In2PdS4 [I4/m, tetragonal] by r²SCAN+rVV10 → ρ 4.82 g/cm3, decomposition energy ΔEd (compound minus competing phases) 49 meV per atom, cohesion energy 3.79 eV/atom
Ca3O5Si [R-3, rhombohedral] by r²SCAN → total magnetic moment per atom 0.00 μB per atom
KTaSiS5 [P-1] by r²SCAN+rVV10 → V/N 27.9 Å³/atom
CuK2Sb [Cmcm, orthorhombic], temperature: 300, doping: 18 by r²SCAN → electron complexity factor at n = 10¹⁸ cm⁻³ and T = 300 K 1.2, ratio of the maximum n-type power factor along the best axis to the worst-axis power factor at the same carrier concentration and 300 K 4.3, complexity factor Nv*K* at 300 K for hole doping of 10¹⁸ cm⁻³ 0.90, ratio of the maximum p-type power factor along the best axis to the worst-axis power factor at the same carrier concentration and 300 K 11.5
CaH4Yb [P21/m, monoclinic] by r²SCAN → ρ 5.29 g/cm3, decomposition energy ΔEd (compound minus competing phases) 3 meV per atom, cohesion energy 2.93 eV/atom
wurtzite BrLi [P63mc, hexagonal] by r²SCAN+D4 → ΔHf -1.74 eV/atom; vs measured: BrLi (NaCl type, Fm-3m): formation enthalpy = -83.9 kcal/mol (298 K)
Au2HgSe2 [C2/m, monoclinic] by r²SCAN+rVV10 → O2 mass uptake (step 1) 3.5 %
HgTe4Tl2 [I-42d, tetragonal], no spin by r²SCAN+rVV10 → ρ 7.54 g/cm3, cohesion energy 2.37 eV/atom, DOS(EF) 0.022 per eV per atom